Simulation summary

r2SCAN+rVV10 predicts that D019 WCo3 [P63/mmc] has a density of states within about 0.4 eV of the Fermi level of 0.599 states/eV per atom, a spin polarisation near the Fermi level of -1.37 % and a largest spin moment on one atom of 0.745 μB.
PBEsol gives FeCoNi2 [#164] a density of states within about 0.4 eV of the Fermi level of 1.101 states/eV per atom, a spin polarisation near the Fermi level of -51.47 % and a largest spin moment on one atom of 2.421 μB.
MS-B86bl predicts that V substituting for Pt in A15 Nb3Pt [Pm-3n] (1 in 8) has a density of states within about 0.4 eV of the Fermi level of 0.971 states/eV per atom.
HISS gives Zr_Ti in TiWMn4 [#216] (on 1 of 4 sublattice sites) a density of states within about 0.4 eV of the Fermi level of 0.554 states/eV per atom.
r2SCAN gives Zn_Sn in Rh3Sn [#221] (25% Zn doping) a density of states within about 0.4 eV of the Fermi level of 1.027 states/eV per atom.
PBEsol predicts that U2Ir2Sn [#127] has a density of states within about 0.4 eV of the Fermi level of 2.111 states/eV per atom, a spin polarisation near the Fermi level of 45.62 % and a largest spin moment on one atom of 0.867 μB.
SOGGA11 gives IrPtSi [#129] a density of states within about 0.4 eV of the Fermi level of 0.462 states/eV per atom.
HISS gives Fe_Pd in Pd3In [#221] (on 1 of 24 sublattice sites) a density of states within about 0.4 eV of the Fermi level of 0.296 states/eV per atom, a spin polarisation near the Fermi level of -4.07 %, a net spin moment of the cell of 4.147 μB and a largest spin moment on one atom of 3.694 μB.
r2SCAN predicts that Cu7Sn [#225] (remark: doubtful) has a density of states within about 0.4 eV of the Fermi level of 0.292 states/eV per atom.
PBEsol predicts that C14 CeOs2 [#194] has a density of states within about 0.4 eV of the Fermi level of 1.660 states/eV per atom.
r2SCAN+rVV10 predicts that γ′-TaCo3 has a density of states within about 0.4 eV of the Fermi level of 0.790 states/eV per atom.
PBEsol predicts that Fe_Rh (next to 6 Rh and 6 Ru) in Ru4Rh3Ni [#187] (16.7% Fe doping) has a density of states within about 0.4 eV of the Fermi level of 1.215 states/eV per atom.
r2SCAN predicts that Hf substituting for Zr in Zr2TiSn [P4/mmm] (1 in 16) has a density of states within about 0.4 eV of the Fermi level of 1.194 states/eV per atom.
BLYP predicts that neutral Mn_Cr in MnCr2TeO8 [#65] (24 atoms/cell) (remark: not the ground state) has a density of states within about 0.4 eV of the Fermi level of 0.381 states/eV per atom, a spin polarisation near the Fermi level of 23.95 %, a net spin moment of the cell of 16.34 μB and a largest spin moment on one atom of 2.907 μB.
LDA predicts that ordered AlAs0.5P0.5 [#123] (remark: doubtful) has a density of states within about 0.4 eV of the Fermi level of 0.367 states/eV per atom.
optB88-vdW gives Ag_Pd in CaPd4Ge2 [#136] (on 1 of 16 sublattice sites) a density of states within about 0.4 eV of the Fermi level of 0.457 states/eV per atom.
AM05 predicts that neutral v_Sb (site 2 of 2) in Y5ZrSb6 [#12] (36 atoms/cell) has a density of states within about 0.4 eV of the Fermi level of 0.372 states/eV per atom.
HSEsol predicts that a neutral Mo-on-Pt antisite in Mo6PtAl [P-4m2] (32-atom cell) has a density of states within about 0.4 eV of the Fermi level of 0.546 states/eV per atom.
r2SCAN+rVV10 gives MnHfAs2 [#164] a density of states within about 0.4 eV of the Fermi level of 0.328 states/eV per atom, a spin polarisation near the Fermi level of 2.42 % and a largest spin moment on one atom of 4.123 μB.
AM05 gives In_Au in PtAu2Zn [#123] (on 1 of 16 sublattice sites) a density of states within about 0.4 eV of the Fermi level of 0.214 states/eV per atom.
LDA predicts that substitutional bismuth on the aluminum site (6-fold site) in delta-Al3Ni2 [P-3m1, #164] (substituted fraction x = 1/18) has a density of states within about 0.4 eV of the Fermi level of 0.274 states/eV per atom.
PBEsol predicts that Al_C (site 1 of 2) in Si6C [#160] (on 1 of 8 sublattice sites) has a density of states within about 0.4 eV of the Fermi level of 0.149 states/eV per atom.
PBEsol gives ordered Mg0.5Zn1.5Ga [#71] a density of states within about 0.4 eV of the Fermi level of 0.283 states/eV per atom.
r2SCAN+SOC gives Ba substituting for Sr in Sr2CaInN [P4/mmm] (1 in 12) a density of states within about 0.4 eV of the Fermi level of 0.792 states/eV per atom.
r2SCAN gives Sc3Sn3Si2 [#189] a density of states within about 0.4 eV of the Fermi level of 0.544 states/eV per atom.
r2SCAN gives Hf_Sr (site 3 of 3) in Sr5CaZn6 [#12] (on 1 of 15 sublattice sites) a density of states within about 0.4 eV of the Fermi level of 0.694 states/eV per atom.
LDA predicts that Ni substituting for Ru in RuN2 [Pnnm] (1 in 8) has a density of states within about 0.4 eV of the Fermi level of 0.472 states/eV per atom.
PBEsol predicts that Pb_Ga in Cu7GaSi2 [#139] (on 1 of 5 sublattice sites) has a density of states within about 0.4 eV of the Fermi level of 0.300 states/eV per atom.
LDA gives ordered Hf0.5Ti0.5Te [#189] a density of states within about 0.4 eV of the Fermi level of 0.434 states/eV per atom.
r2SCAN+rVV10 predicts that Ta2NbWC2 [#156] has a density of states within about 0.4 eV of the Fermi level of 0.322 states/eV per atom.
LDA gives MgYAu2 [#194] a density of states within about 0.4 eV of the Fermi level of 0.537 states/eV per atom.
PBEsol predicts that VCo8 [#139] (remark: doubtful) has a density of states within about 0.4 eV of the Fermi level of 1.217 states/eV per atom, a spin polarisation near the Fermi level of -48.11 % and a largest spin moment on one atom of 1.395 μB.